Calculated properties

compound	case	method	remark	result
amorphous Ta$_{2}$O$_{5}$ with 4.7×10¹⁴ OH/cm²	reaction [C4H9S]* + Ru(EtCp)2 → EtCp* + [C4H9S]Ru(EtCp) (Ru(EtCp)2 = bis(ethylcyclopentadienyl)ruthenium) at a full inhibitor layer of butanethiol (bound by BuSH + OH* → C4H9S* + H2O; 3.1 per nm²), supercell area of 1.27 nm²	ωB97M-V//r2SCAN+rVV10	not checked against measurements; one patch of a glass that a learned potential made; the separated products may be too high; the slab has a lower form	reaction energy between isolated reactants and isolated products 1.65 eV
surface reaction Me-amd(ads) + N$_{2}$H$_{4}$(ads) → HMe-amd(ads) + NH$_{2}$NH(ads) on Ru(10$\bar{1}$1)	HMe-amd: N,N'-dimethylacetamidine, Me-amd: N,N'-dimethylacetamidinate	r2SCAN+rVV10//rev-vdW-DF2	not checked against measurements	ΔE of reaction with adsorbates at infinite separation -0.44 eV
the reaction SiF3I* → SiF3* + I* on Mo/Si-terminated tetragonal MoSi2(110)	-	r2SCAN+rVV10//rev-vdW-DF2	not checked against measurements	ΔE of reaction with adsorbates at infinite separation -1.39 eV
a-Si$_{3}$N$_{4}$ with 4.3 NH$_{2}$/nm² and 4.3 NH/nm²	reaction N-H* + MoO2Cl2 → N-MoO2Cl* + HCl at a full inhibitor layer of butyltrihydroxysilane (bound by Si(nBu)(OH)3 + NH2* → SiC4H11O3* + NH3; 3.4 per nm²), supercell area of 1.16 nm²	rev-vdW-DF2//r2SCAN+rVV10	not checked against measurements; its edge-sharing tetrahedra may be unusually reactive; one patch of a glass that a learned potential made; other bonds change too; the slab has a lower form	energy change of reaction from isolated reactants to adsorbed products 0.87 eV